Calculations on a cubic ZrMo2 (100)/cubic Cu3VS4 (100) stack with r2SCAN+rVV10 (remark: this method failed a lab check: work of separation) yield a work of separation of 2.92 J/m2.
Calculations on a cubic TiN (100)/InSe (0001) [P-6m2] stack with r2SCAN+rVV10 (remark: this method failed a lab check: work of separation) yield a work of separation of 0.520 J/m2.
Calculations on a cubic RbF (100)/tetragonal BaHfN2 (001) stack with r2SCAN+rVV10 yield a work of separation of 0.841 J/m2, a shortest distance across the interface of 2.67 Å and an interfacial dipole of -0.702 eV.
With r2SCAN+rVV10, we obtain for F-43m CdTe(111)B on R-3m B6O(0001) a work of separation of 1.62 J/m2, a shortest distance across the interface of 2.26 Å and an interfacial dipole of -0.0215 eV.
Calculations on a hexagonal Mg (0001)/tetragonal MgF2 (101) stack with r2SCAN+rVV10 (remark: this method failed a lab check: work of separation) yield a work of separation of 0.522 J/m2.
Calculations on a cubic ZnS (110)/tetragonal ZnSnP2 (100) stack with r2SCAN+rVV10 yield a work of separation of 0.478 J/m2, a shortest distance across the interface of 2.34 Å and an interfacial dipole of 0.395 eV.
With r2SCAN+rVV10, we obtain for Im-3m W(110) on P42/mnm IrO2(100), fit 3 a work of separation of 4.64 J/m2, a shortest distance across the interface of 1.92 Å and a contact potential difference Φ(W) − Φ(IrO2) of -1.20 eV.
With r2SCAN+rVV10, we obtain for a cubic Cs2SnCl6 (100)/cubic BP (100) stack a work of separation of 0.124 J/m2, a shortest distance across the interface of 3.35 Å and an interfacial dipole of -0.492 eV.
With r2SCAN+rVV10, we obtain for P6/mmm SrPd5(10-10) on P63/mmc MnSb(10-10) a work of separation of 2.74 J/m2, a shortest distance across the interface of 2.52 Å and a contact potential difference Φ(SrPd5) − Φ(MnSb) of 0.653 eV.
With r2SCAN+rVV10, we obtain for Cmc21 Si2N2O(110) on Pnma Mg2SiO4(010) a work of separation of 2.85 J/m2, a shortest distance across the interface of 1.64 Å and an interfacial dipole of 1.47 eV.
Calculations on Pnma BaI2(001) on Pmc21 AlGaN2(010) [wurtzite (10-10)], fit 3 with r2SCAN+rVV10 yield a work of separation of 0.626 J/m2, a shortest distance across the interface of 2.71 Å and an interfacial dipole of -1.32 eV.
Calculations on I-42m Cu2HgGeS4(001) on P-4m2 Ga2AsP(001) [zincblende (100)] with r2SCAN+rVV10 yield a work of separation of 1.49 J/m2, a shortest distance across the interface of 2.24 Å and an interfacial dipole of -0.770 eV.